First-principles data

| formula | system | theory | remark | defect level (0/-1) above E$_{V}$ of a-In$_{3}$GaZn$_{2}$O$_{8}$ [eV] |
|---|---|---|---|---|
| near-interface Zn_Al in an a-Al$_{2}$O$_{3}$/a-In$_{3}$GaZn$_{2}$O$_{8}$ stack | 2.3 Å deep in the a-Al$_{2}$O$_{3}$ layer measured from interface 2, bonded to 4 O | r2SCAN | one site in one model; one charge is only metastable; the glass itself may hold the carrier; the same calculation in HSE06 missed its lab check | -0.53 |